Simulation summary

Compound	Symmetry	System	Method	Energy relative to the unstrained cell [meV/atom]	Mean in-plane stress, positive in tension [GPa]
Sn2Si7C	P1, no. 1	-1.2% biaxial strain in the (001) plane	r²SCAN	3.439	-2.222